DFT results

- monoclinic ZrO2 in P2_1/c, Zr self-interstitial, charge +3, spin 1/2, about C1 symmetry, nucleus: Zr with 7 O at 2.01 to 2.26 Å, 2.96 Å from the atom with the most spin: PBEsol on HSE06 geometries (remark: hardly checked against measurements for such a metal; the orbital term is left out, and may be large; the isotropic part lacks core polarization) ⁹¹Zr dipolar hyperfine term T (A∥ = a_iso + 2T) -1.59 MHz